First-principles data

When EuV2Os4Si2 [I4/mmm] is calculated with r2SCAN, the mass density is 12.59 g/cc, the energy relative to competing phases is -7 meV per atom, the cohesive energy is 6.43 eV per atom and the electronic density of states at the Fermi level N(EF) is 0.47 per eV per atom.
We ran PBE on LuPbCsF6 [Pc] and found that its mass density is 5.40 g/cc and its cohesive energy is 4.83 eV per atom.
When PdNiBaP2 [P4/nmm] is calculated with r2SCAN, the mass density is 6.14 g/cc, the cohesive energy is 4.36 eV per atom and the electronic density of states at the Fermi level N(EF) is 0.635 per eV per atom.
When TmO3H3 [P1] is calculated with optB86b-vdW, the mass density is 5.54 g/cc. Experimentally, TmO3H3 (P63/m) has a density of 6.28 g/cm³.
When V2AcRb3O8 [P-3m1] is calculated with r2SCAN, the mass density is 4.39 g/cc, the energy relative to competing phases is 0 meV per atom and the cohesive energy is 5.46 eV per atom.
When IrBeCsF6 [P21/m] is calculated with r2SCAN, the mass density is 4.98 g/cc, the energy relative to competing phases is 98 meV per atom and the cohesive energy is 4.40 eV per atom.
We ran PBE on Ir3NiLu2 [R-3m] and found that its mass density is 16.13 g/cc, its cohesive energy is 6.60 eV per atom and its electronic density of states at the Fermi level N(EF) is 0.77 per eV per atom.
We ran PBE on SnSr2 [Fm-3m] and found that its mass density is 3.76 g/cc, its energy relative to competing phases is 33 meV per atom and its cohesive energy is 2.73 eV per atom. When SnSr2 (NiSiTi type, Pnma) is measured, the density is 4.29 g/cm³ (X-ray diffraction).
We ran PBE on gamma-Ni3Mo and found that its mass density is 9.49 g/cc, its energy relative to competing phases is -13 meV per atom, its cohesive energy is 5.25 eV per atom and its electronic density of states at the Fermi level N(EF) is 0.84 per eV per atom.
When SnFeF5 [P-1] is calculated with PBE, the mass density is 3.83 g/cc, the energy relative to competing phases is 10 meV per atom and the cohesive energy is 4.20 eV per atom.
When SrRbBr3 [Pnma] is calculated with r²SCAN+rVV10, the mass density is 3.66 g/cc, the energy relative to competing phases is 27 meV per atom and the cohesive energy is 3.69 eV per atom.
When YOBr [P4/nmm] is calculated with r2SCAN, the mass density is 4.84 g/cc.
We ran r²SCAN+U on Ho2CoPa4O14 [C2] and found that its mass density is 9.67 g/cc and its energy relative to competing phases is 5 meV per atom.
When SnAg2Rb2Te4 [P2/c] is calculated with r²SCAN+rVV10, the mass density is 5.45 g/cc, the energy relative to competing phases is 8 meV per atom and the cohesive energy is 2.99 eV per atom.
When PdGdSi [Pnma] is calculated with r2SCAN, the mass density is 8.41 g/cc, the cohesive energy is 5.22 eV per atom and the electronic density of states at the Fermi level N(EF) is 0.53 per eV per atom.
When ScLiSe2 [R-3m] is calculated with PBE, the mass density is 4.20 g/cc, the energy relative to competing phases is -52 meV per atom and the cohesive energy is 4.34 eV per atom.